Computed values

crystal & case & functional & remark & spin-up specific resistance [fΩ m²] & spin-down specific resistance [fΩ m²] \\
\hline
Mn on the Si sublattice at the (101) twin in C54 TiSi2 & 2.49 solutes/nm², a < b < c setting & r2SCAN + Landauer transport & this method missed its lab check on pure metals' clean boundaries; what a magnetic solute adds depends strongly on the functional; may not be converged & 1.83 & 3.52 \\
Co at the Σ5 [001] symmetric tilt grain boundary with (310) boundary plane in fcc Ir & Ir-site substitution, solute areal density 1.07 nm⁻² & PBEsol + Landauer transport & the same calculation in r2SCAN missed its lab check on pure metals' clean boundaries; the solute hardly binds there; the solute's site lies off the boundary plane; what a magnetic solute adds depends strongly on the functional; the functionals differ on the solute's moment; may not be converged & 1.57 & 1.58 \\